Calculated properties

Within r²SCAN+rVV10, GaN in the NaCl (B1) structure containing 4.17% beryllium and 4.17% silicon on the metal sites (fully relaxed Ga44Be2Si2N48 supercell, one special quasi-random structure) is found to have an average AIM (Bader) charge of Ga of 1.76 e, an average AIM (Bader) charge of Si of 3.11 e, an average AIM (Bader) charge of Be of 1.74 e and an average AIM (Bader) charge of N of -1.82 e.

GaN in the NaCl (B1) structure containing 4.17% lithium and 8.33% hafnium on the metal sites (fully relaxed Ga42Hf4Li2N48 supercell, one special quasi-random structure) was studied in r²SCAN+rVV10, where its average AIM (Bader) charge of Ga equals 1.74 e, its average AIM (Bader) charge of Li equals 0.89 e, its average AIM (Bader) charge of Hf equals 2.45 e and its average AIM (Bader) charge of N equals -1.76 e.

Within r²SCAN+rVV10, sphalerite-type GaN with Mg and W occupying 25% and 8.33% of the cation sublattice, respectively (fully relaxed Ga32Mg12W4N48 supercell, one special quasi-random structure) is found to have an average AIM (Bader) charge of Ga of 1.63 e, an average AIM (Bader) charge of Mg of 1.69 e, an average AIM (Bader) charge of W of 2.47 e and an average AIM (Bader) charge of N of -1.72 e.

rock salt GaN with Sr on 4.17% of the cation sites and Zr on 4.17% of the cation sites (stress-free, one quasi-random Ga44Sr2Zr2N48 cell) was studied in r²SCAN+rVV10, where its average AIM (Bader) charge of Ga equals 1.72 e, its average AIM (Bader) charge of Zr equals 2.41 e, its average AIM (Bader) charge of Sr equals 1.42 e and its average AIM (Bader) charge of N equals -1.74 e.

GaN in the NaCl (B1) structure containing 4.17% beryllium and 4.17% germanium on the metal sites (fully relaxed Ga44Be2Ge2N48 supercell, one special quasi-random structure) was studied in r²SCAN+rVV10, where its average AIM (Bader) charge of Ga equals 1.76 e, its average AIM (Bader) charge of Ge equals 2.13 e, its average AIM (Bader) charge of Be equals 1.73 e and its average AIM (Bader) charge of N equals -1.78 e.